Calculated properties

VNb2TaO8 (Imm2) by MACE-MPA-0 (machine-learned potential) (remark: not the ground state; without LO-TO splitting) => highest optical phonon frequency at Γ 652 cm-1
Fe2Zr2CSi2 (C2/m) by PET-OMat-S (machine-learned potential) (remark: without LO-TO splitting) => highest optical phonon frequency at Γ 940 cm-1
FeCuO3 (R-3) by PET-OMat-S+D3(BJ) (machine-learned potential) (remark: not the ground state; without LO-TO splitting) => highest optical phonon frequency at Γ 570 cm-1
Mg3Ir2PdIn3 (P-62m) by GGA-PBEsol (remark: without LO-TO splitting) => highest optical phonon frequency at Γ 268 cm-1
Zr4AuGa (P4/mcc) by PET-OMat-S (machine-learned potential) (remark: without LO-TO splitting) => highest optical phonon frequency at Γ 212 cm-1
TlRbCsSb (Imm2) by r2SCAN meta-GGA (remark: without LO-TO splitting) => highest optical phonon frequency at Γ 119 cm-1
Mg5S4Se (I4/mmm) by SG4 (remark: without LO-TO splitting) => highest optical phonon frequency at Γ 349 cm-1
NbTlOF₄ (C2) by SevenNet-0 (machine-learned potential) (remark: without LO-TO splitting) => highest optical phonon frequency at Γ 701 cm-1